DFT results

## F₂STi (P4/mmm), using the HfSF₂ cell parameters
r2SCAN meta-GGA results
shear modulus (VRH average): 41.86 GPa
Young's modulus E in the Hill approximation: 95.76 GPa
elastic modulus C12: -2.31 GPa
elastic modulus C13: 4.94 GPa
elastic modulus C33: 165.5 GPa

## Al₃As₂Sb (I4̄m2)
AM05 results
elastic modulus C13: 47.12 GPa
elastic modulus C33: 94.40 GPa
elastic modulus C44: 44.75 GPa
Poisson's ratio ν_H in the Hill approximation: 0.265
empirical Vickers hardness estimate: 5.346 GPa
polycrystalline P-wave velocity: 5.328 km s⁻¹

## GeLi₈O₆ (R3̄)
SevenNet-l3i5 (machine-learned potential) results
lowest ω_opt(Γ) (< 0 if imaginary): 191.3 cm^-1

## SiGe (Iba2), +1.2% biaxial strain in the (001) plane
GGA-PBEsol results
energy difference ΔE with respect to the unstrained lattice: 2.578 meV/atom
⟨σ_∥⟩ (tension positive): 1.871 GPa

## Cu2AuSn (F-43m)
GGA-PBEsol results
heat of formation: 0.04 eV per atom

## Ge₃Si₇ (Cm), uniaxial [100] strain of +2.4%, laterally clamped
GGA-PBE results
remark: doubtful
electron effective mass: 0.27 m₀

## Bi₂Sb₂Se₃Te₃ (R3m), (0001) plane strained biaxially by -3%
PBE+D3(BJ) results
energy difference ΔE with respect to the unstrained lattice: 13.82 meV/atom
⟨σ_∥⟩ (tension positive): -2.552 GPa

## w-InN
PET-MAD-S 1.6 (machine-learned potential) results
heat of formation: -0.13 eV per atom
expt.: formation enthalpy = -17 kJ/mol

## AlGaN₂ (P3m1)
DFT-LDA results
volume per atom: 10.7 Å3/atom

## B2 AlRu, +1.2% strain applied along the [110] axis
GGA-PBE results
mass density: 7.801 g/cm3
nearest-neighbor distance averaged over all atoms: 2.595 Å
shortest Ru–neighbor distance in the first coordination shell: 2.595 Å
first-shell Ru bond distance (max.): 2.618 Å
strain averaged over the two transverse directions: -0.309 %
expt.: unstrained AlRu (B2, Pm-3m): density = 7.95 g/cm³

## SnGe3HfSiAs8 (Pm)
GGA-PBE results
heat of formation: 0.09 eV per atom

## AsGa₂In₂N₃ (R3m)
PET-OMat-S (machine-learned potential) results
heat of formation: -0.04 eV per atom

## rutile O₂V (P4₂/mnm)
GGA-PBEsol results
remark: doubtful
maximum site-projected spin moment: 0.802 μ_B

## Ga₂InP₃ (P3m1)
PET-MAD-S 1.6 (machine-learned potential) results
volume per atom: 22.0 Å3/atom

## BaCa₂O₁₂SrTi₄ (I4/mmm)
GGA-PBE results
remark: doubtful
hole conductivity effective mass (directional harmonic mean): 1.211 m₀

## Pb₂SeTe, sheet
HSE03 results
calculated minimum direct energy gap: 1.241 eV